First-principles data

At the r2SCAN shifted to the HSE06 gap with spin–orbit coupling level, AuN2Te (P-1) shows a n∞ of 2.58, an electronic part of the relative permittivity (εel) of 6.68, a refractive index at 589 nm of 2.84, a birefringence in the long-wavelength limit of 0.892, a birefringence Δn at 589 nm of 1.092 and an absorption threshold for vertical transitions at α = 1 μm⁻¹ of 1.84 eV. According to r²SCAN, HfAg5 (C2/m) has a volume-normalised absorption cross-section of a small spherical particle in water over 400–700 nm of 18 μm²/μm³ and a volume-normalised absorption cross-section of a small spherical particle in water over 700–1350 nm of 6.3 μm²/μm³. At the r²SCAN level, thallic fluoride (Pnma) shows a principal EFG component Vzz at the Tl site of -15.1 ×10²¹ V/m² and a η of the EFG at Tl of 0.15. According to r²SCAN, Ru2ZnSb (Fm-3m) has a Bader volume averaged over Ru sites of 16.4 Å³, a Bader volume averaged over Zn sites of 10.6 Å³ and a Bader volume averaged over Sb sites of 15.8 Å³.